{"formula": "monoclinic Zr₅S₂", "sg": "C2/c", "case": "(001) facet, 9.6 Å thick film", "xc": "r2SCAN+SOC", "theoretical E_g [eV]": 0.0}
{"formula": "orthorhombic TiV₅", "sg": "Cmmm", "case": "(100) facet, 10.8 Å thick film", "xc": "r2SCAN", "WF [eV]": 4.8}
{"formula": "cubic Ba₂ZrSnO₆", "sg": "Fm3̄m", "case": "gallium dopant on a tin site (Ga_Sn), 1/4 substitution", "xc": "rVV10", "remark": "doubtful", "total spin magnetic moment of the cell [μ_B]": 0.330, "largest single-site spin moment (m_max) [μ_B]": 0.027}
{"formula": "Au2Cu2AlIn3Te8", "sg": "C2", "xc": "PET-OMat-S (machine-learned potential)", "transverse acoustic velocity v_T in polycrystalline form [km s⁻¹]": 1.643, "Θ_D (elastic) [K]": 172.9}